Crystal	Case	Method	Remark	Result
short-circuited W(110)/HfO2(001)/W(110) capacitor with a polar Pca2_1 film	8 cation planes thick, bcc W strained to fit the film, abrupt single-domain model, polarization counted from cubic fluorite, with 1/2 O added for each outermost cation at its top interface, polarized toward the top interface	r2SCAN+rVV10	the same calculation in HSE06 missed its lab check	Φn (P pointing away from the interface) 1.84 eV; electron injection barrier at the electrode to which the polarization points 2.15 eV; hole barrier height for polarization directed away from the interface 3.13 eV; Φp (P pointing toward the interface) 2.83 eV
short-circuited Mo(110)/Hf0.5Zr0.5O2(001)/Mo(110) capacitor with a polar Pca2_1 film	8 cation planes thick, ordered alloy, bcc Mo strained to fit the film, abrupt single-domain model, polarization counted from cubic fluorite, with Ti in place of all the outermost cations at its top interface, polarized toward the top interface	PBEsol with a finer k-mesh on r2SCAN+rVV10 geometries	the same calculation in HSE06 missed its lab check	electron injection barrier at the electrode to which the polarization points 1.90 eV
short-circuited Cr(111)/ZrO2(111)/Cr(111) capacitor with the film in the ferroelectric Pca2_1 phase	body-centred cubic Cr strained onto a film of 6 cation planes, atomically abrupt contacts, single-domain state, zero of polarisation at cubic fluorite	RPBE on r2SCAN+rVV10 geometries	the same calculation in HSE06 missed its lab check; the electrode is strained by up to 6.5%; an electrode reconstructed; sensitive to spin	Φn (P pointing away from the interface) 0.82 eV; electron injection barrier at the electrode to which the polarization points 1.17 eV; hole barrier height for polarization directed away from the interface 3.11 eV; Φp (P pointing toward the interface) 2.77 eV
MFM capacitor at 0 V (ferroelectric: tetragonal P4mm KNbO3 (001), both electrodes: Rh (001))	16 cation-plane slab terminated by NbO2 at the bottom and KO at the top, Rh electrodes (fcc) strained in-plane to the film, abrupt interfaces, single domain, P up (away from the bottom interface)	HSE06 band edges on the r2SCAN+rVV10 line-up	this method missed its lab check; sensitive to the k-mesh; a band edge is near the Fermi level in r2SCAN+rVV10, so carriers may spill into the film	Φn (P pointing away from the interface) 0.40 eV; electron injection barrier at the electrode to which the polarization points 0.27 eV; hole barrier height for polarization directed away from the interface 2.51 eV; Φp (P pointing toward the interface) 2.64 eV
short-circuited Ru(0001)/HfO2(111)/Ru(0001) capacitor with a polar Pca2_1 film	6 cation planes thick, hcp Ru strained to fit the film, abrupt single-domain model, polarization counted from cubic fluorite, with 1/2 O added and 1/2 H added for each outermost cation at its top interface, polarized toward the top interface	HSE06 band edges on the r2SCAN+rVV10 line-up	this method missed its lab check	Φn (P pointing away from the interface) 2.58 eV; electron injection barrier at the electrode to which the polarization points 2.81 eV; hole barrier height for polarization directed away from the interface 3.56 eV; Φp (P pointing toward the interface) 3.33 eV
(001)-oriented polar orthorhombic HfO2 (space group Pca2_1) between short-circuited titanium-terminated TiC(111) electrodes	8 cation monolayers, rocksalt TiC epitaxially strained to the ferroelectric, atomically sharp interfaces, monodomain, P referenced to the Fm-3m fluorite phase	spin-polarized r2SCAN+rVV10 on geometries relaxed without spin	the same calculation in HSE06 missed its lab check; the film became distorted at an interface	Φn (P pointing away from the interface) 1.13 eV; electron injection barrier at the electrode to which the polarization points 0.55 eV; hole barrier height for polarization directed away from the interface 3.79 eV; Φp (P pointing toward the interface) 4.37 eV
short-circuited W(110)/Hf0.5Zr0.5O2(001)/W(110) capacitor with a polar Pca2_1 film	8 cation planes thick, ordered alloy, bcc W strained to fit the film, abrupt single-domain model, polarization relative to cubic fluorite, Nb replacing the metal in the top electrode's first plane, P pointing away from the top interface	LDA on r2SCAN+rVV10 geometries	the same calculation in HSE06 missed its lab check	Φn (P pointing away from the interface) 0.90 eV; electron injection barrier at the electrode to which the polarization points 1.68 eV; hole barrier height for polarization directed away from the interface 3.11 eV; Φp (P pointing toward the interface) 2.33 eV
ferroelectric orthorhombic (Pca2_1) Hf0.5Zr0.5O2(001) sandwiched between RuAl(110) electrodes under short-circuit conditions	8 cation planes thick, ordered alloy, CsCl-type RuAl strained to the film, abrupt single-domain model, polarization referenced to cubic fluorite, 1/2 N added per outermost cation at the top interface, P pointing away from the top interface	spin-polarized r2SCAN+rVV10 on geometries relaxed without spin	the same calculation in HSE06 missed its lab check	Φn (P pointing away from the interface) 1.76 eV; electron injection barrier at the electrode to which the polarization points 1.68 eV; hole barrier height for polarization directed away from the interface 2.86 eV; Φp (P pointing toward the interface) 2.94 eV